K2Ag2SiGeO6 [C2] by DFT-PBEsol → calculated E_gap 1.23 eV
LuNbO4 [P21], (001) surface, 16.0 Å film by DFT-PBE → CBM depth below vacuum 1.31 eV
MgMnTe2 [P-4m2], Ag substituting for Mn, 1 in 8 by DFT-PBE → net μ_spin per cell 4 μ_B, largest atomic spin magnetic moment 4.172 μ_B
tetragonal ordered Si0.25Ge0.75 [P-4m2] by DFT-PBEsol → highest zone-center phonon frequency of the computed cell 392.9 cm^-1
rhombohedral ordered In0.5Al1.5O3 [R3], Sn substitutional on Al (SnAl) (site 3 of 3), 1/12 substitution by DFT-PBEsol → energy of substitution 6.26 eV
monoclinic Ge5 Si9 [C2], neutral Si vacancy defect (VSi) (site 2 of 5), supercell size: 28 atoms, chemical potential limit: Si-rich by SevenNet-0 (machine-learned potential) → energy of formation 1.89 eV
orthorhombic Cu2 Rh1 Zr3 [Cmmm] by PET-OMAD-S (machine-learned potential) → bulk modulus 129 GPa
Nb1 W1, slab model of the (100) surface, around 10 angstroms thick, outermost niobium swapped out for nickel by DFT-PBE → E_vac − E_F 3.83 eV